DFT results

* InGaSeTe (P3m1, trigonal), atomically thin sheet, 3 layers thick: r2SCAN+D3(BJ) calculated band-gap energy 0.39 eV